Ba2Cu2Cd2Te5 (P1), P1 configuration, 56% heteroatomic pairs / PBEsol / energy relative to the C2/m ordering 27.52 meV per atom
RuTeCl (P-1), P-1 order with 62% unlike pairs / rev-vdW-DF2 (remark: doubtful: two programs disagree under rev-vdW-DF2) / energy relative to the C2/m ordering 24.72 meV per atom
W2Rh2CoAl5 (P-1), P-1 order / HSE06 (remark: doubtful: it includes the strain energy of another functional's geometry) / energy relative to the C2/m ordering 2.113 meV per atom
Sc2IrNi2Pt (C2/c) / LDA (remark: doubtful: it includes the strain energy of another functional's geometry) / energy relative to the C2/m ordering 14.11 meV per atom